Compound  Space group  System  measured  Functional  Remark  Surface energy [J/m²]
SrPtSn  Pnma  (201) surface  -  DFT (r2SCAN)  -  0.87
calcium cadmium oxide (CaCd7O8)  P-6m2  (10-12) facet  -  DFT (r2SCAN)  -  0.89
Sc6Fe2Hg intermetallic  Immm  (010) facet  -  DFT (r2SCAN)  -  1.45
hafnium nickel silicide (HfNi2Si3)  I4/mmm  (114) facet, ISPIN = 1  -  DFT (r2SCAN)  -  1.87
rhodium tin telluride (RhSnTe)  P21/c  (100) facet  -  r2SCAN+rVV10  -  0.91
copper cadmium gallium selenide (CuCd2GaSe4)  I-42m  (101) facet  -  DFT (r2SCAN)  -  0.42
NaZn4Sb3  P63/mmc  (11-20) surface  -  r2SCAN+rVV10  -  0.50
BaPdGa intermetallic  Pnma  (101) facet  -  DFT (r2SCAN)  -  0.48
Sb3Se2  C2/m  (201) surface  -  r2SCAN+rVV10  -  0.32
MnCo2Ga4 intermetallic  P4/mmm  (102) facet  -  DFT (r2SCAN)  -  1.64
strontium zinc sulfide (Sr2ZnS3)  Pnma  (210) facet  -  r2SCAN+rVV10  -  0.65
bismuth indium telluride (BiIn2Te3)  P-3m1  (0001) facet  -  r2SCAN+rVV10  -  0.43
barium calcium titanium oxide (BaCaTi2O6)  P4/mmm  (201) facet  -  DFT (r2SCAN)  -  1.08
titanium tungsten oxide (Ti3W2O12)  Pbcn  (100) facet  -  DFT (r2SCAN)  -  0.67
double perovskite YNMO  -  (10-1) facet  -  r2SCAN+U  -  1.67
GaP (gallium(III) phosphide)  -  (331) facet  GaP (zinc-blende, F-43m): surface energy = 1.9 J/m² ((110) face)  r2SCAN+rVV10  may be polar  1.38
lead zirconium oxide (PbZrO4)  P2/c  (11-1) facet  -  r2SCAN+rVV10  -  1.27
Ti4Co3  R-3  (4-3-11) surface  -  DFT (r2SCAN)  -  2.29
thulium indium antimonide (Tm10In3Sb3)  P-62m  (10-10) facet  -  r2SCAN+rVV10  -  1.32
CaHgSi2P4  I-4  (121) facet  -  DFT (r2SCAN)  -  0.66
Cs2HgAsBr6  Fm-3m  (111) facet  -  r2SCAN+rVV10  -  0.10
Ca2Mg2As2O  I4/mmm  (001) facet  -  DFT (r2SCAN)  -  0.53
strontium manganese antimonide (SrMnSb2)  P4/nmm  (101) facet  -  DFT (r2SCAN)  -  0.61
In4As3Te  I-42m  (100) facet  -  r2SCAN+rVV10  -  0.41